Calculated properties

Q: What does hybrid DFT (HSE06) give for a neutral O vacancy (6-fold site) in Mg6SiO8 [Fm-3m] (60-atom cell)?
A: The calculated widest band gap in the vicinity of the Fermi level is 3.895 eV and the calculated occupied-unoccupied gap is 3.895 eV.

Q: What does rVV10 give for YCuMnTe3 [Cmcm] (remark: without LO-TO splitting)?
A: The highest optical phonon frequency at Γ is 196 cm-1.

Q: What does HISS give for Mn2Fe2Ni [Cm]?
A: The average DOS within approximately ±0.4 eV of the Fermi level is 0.625 states/eV per atom.

Task: estimate the DFT (LDA) result for the half-Heusler ScNiBi(110) surface (4.4 Å thick).
Answer: E_vac − E_CBM 3.68 eV

Q: What does BEEF-vdW give for a sheet of TiMoS4 [Cm] (2 layers)?
A: The cleavage energy is 0.25 J/m².

Q: What does DFT (PBEsol) give for the CrNiP(010) surface [Pnma] (3.5 Å thick) (remark: not the ground state)?
A: The average nearest-neighbour interatomic distance is 2.251 angstrom, the slab thickness d between the centres of the outermost atoms is 2.003 angstrom and the minimum atomic pair distance r_min is 2.209 angstrom.

Q: What does HSEsol give for the Cd2ZnSeTe2(100) surface [I-4m2] (4.4 Å thick)?
A: The ionization energy is 5.92 eV.

Task: estimate the Stillinger-Weber (force field) result for HgZnSeTe [Pmn21].
Answer: average volume per atom 27.8 Å^3/atom

Q: What does hybrid DFT (HSE06) give for the Mg3Y2Co2(100) surface [Cmmm] (9.3 Å thick)?
A: The work function φ is 3.35 eV.

Task: estimate the PET-OMat-S (machine-learned potential) result for a B substitutional on Zn (site 2 of 2) in cadmium mercury zinc telluride (CdHgZn₂Te₄) [R3m, No. 160] (on 1 of 8 sublattice sites).
Answer: substitution energy 3.27 eV

Q: What does SCAN+rVV10 give for the point defect In_{Zn} in HfZnAl2 [P4/mmm] (1 of 8 replaced)?
A: The average DOS within approximately ±0.4 eV of the Fermi level is 0.261 states/eV per atom.

Experiment gives AgInSe2 (I-42d) a band gap of 1.18 eV.
Q: What does B1WC give for tetragonal silver indium diselenide?
A: The calculated widest band gap in the vicinity of the Fermi level is 0.932 eV and the calculated occupied-unoccupied gap is 0.932 eV.

Q: What does PET-OMat-S (machine-learned potential) give for TiW2NbO8 [Cmm2] (remark: doubtful: it relaxed to a cell whose proportions differ from the given one's by over 8%; without LO-TO splitting)?
A: The highest optical phonon frequency at Γ is 688 cm-1.

Task: estimate the hybrid DFT (HSE06) result for Al substituting for Si (site 1 of 2) in Sn3Ge2Si [Pmm2] (1 in 4).
Answer: substitution energy -0.06 eV

Task: estimate the DFT (r2SCAN) result for the LaNbPO(100) surface [P4/nmm] (8.0 Å thick).
Answer: average nearest-neighbour interatomic distance 2.389 angstrom, slab thickness d between the centres of the outermost atoms 6.122 angstrom and minimum atomic pair distance r_min 2.268 angstrom

Task: estimate the DFT (LDA) result for AgNi3In [C2/m].
Answer: ΔHf 0.09 eV atom⁻¹